Computed values

Formula & Space group & System & experimental value & Theory & Remark & Surface energy [J/m2] \\
\hline
BeRe$_{2}$ & I4/mcm, No. 140 & (100) surface & - & r2SCAN & - & 4.03 \\
Mn$_{3}$Hf & P3m1, No. 156 & (01$\bar{1}$1) surface & - & r2SCAN & - & 2.09 \\
Co$_{6}$Mn$_{5}$Ge & P$\bar{3}$m1, No. 164 & (10$\bar{1}$2) surface & - & r2SCAN & - & 2.20 \\
LiGaSi & F-43m & (111) surface & - & r2SCAN & may be polar & 0.99 \\
WCs$_{2}$S$_{4}$ & Pnma, No. 62 & (001) surface & - & r²SCAN+rVV10 & - & 0.20 \\
CuZrSiAs & P4/nmm, No. 129 & (111) surface & - & r2SCAN & - & 1.51 \\
3C-SiC & F-43m & (100) surface & SiC (phase not stated): mean surface energy 2.8 J/m² (ceramic) & r2SCAN & may be polar & 3.57 \\
SrMoO3 & Imma & (101) surface & - & r2SCAN & - & 1.30 \\